Calculated properties

According to rVV10, CdAt2 (R-3m) has a volume per atom of 39.7 Å³/atom.
According to WC, AlGaMgO4 (Imma, no. 74) has a volume per atom of 10.1 Å³/atom.